{"compound": "rhombohedral Cd4SnS3Te2", "space_group": "R3m", "system": "(11-20) slab, 8.3 Å film", "method": "DFT-r2SCAN", "ionization potential [eV]": 5.43}
{"compound": "SnPtS2Te2", "space_group": "P3m1", "method": "r2SCAN+rVV10", "density of states within about 0.4 eV of the Fermi level [states/eV per atom]": 0.243}
{"compound": "rhombohedral Cu2RhI6", "space_group": "R-3", "method": "rVV10", "energy of formation [eV per atom]": -0.50}
{"compound": "monoclinic CrPO5", "space_group": "Cc", "system": "neutral missing O atom (site 1 of 5), 28-atom cell, from the pure elements", "method": "DFT-PBEsol", "defect formation energy [eV]": 3.52}
{"compound": "orthorhombic EuBrI", "space_group": "Pnma", "system": "Br-site S, 1 in 8", "method": "DFT-PBEsol", "lattice constant a [Å]": 8.206, "lattice constant b [Å]": 4.677, "lattice constant c [Å]": 9.446, "mean distance from the doped site to its 4 nearest neighbours [Å]": 2.824, "change in volume per atom [%]": -1.484}
{"compound": "triclinic RbICl", "space_group": "P-1", "method": "r2SCAN+D3(BJ)-ATM", "calculated band gap [eV]": 2.20}
{"compound": "tetragonal MnAu4Ag", "space_group": "P4/mmm", "method": "DFT-HSE06", "remark": "not the ground state", "density of states within about 0.2 eV of the Fermi level [states/eV per atom]": 0.273, "spin polarisation near the Fermi level [%]": -9.64, "largest spin moment on one atom [μB]": 4.505}
{"compound": "tetragonal Rh4Ni5", "space_group": "I4/mmm", "system": "(100) slab, 7.7 Å film", "method": "DFT-r2SCAN", "calculated band gap [eV]": 0.00}